| crystal | space group | functional | structural energy difference relative to the C2 form [meV per atom] |
|---|---|---|---|
| α-quartz SiO2 | P3221 | rigid-ion Morse (force field) | -206.4 |